Simulation summary

Compound & System & Method & Remark & Quadrupole coupling C_Q of ¹⁷O [MHz] \\
\hline
amorphous InGaZnO4 of low density (5.24 g/cm³) & O atom (bonded to 1 In, 1 Ga and 1 Zn; 3.36 Å from the defect) at interstitial H (charge +1; as a hydroxyl; nearest metals Ga at 2.4 Å, Ga at 2.5 Å, Ga at 2.5 Å, Ga at 2.6 Å and Zn at 2.8 Å) & LAK on r²SCAN geometries & such values missed their lab check; a learned potential made the glass; the sign means little, as η is near 1 & -3.70 \\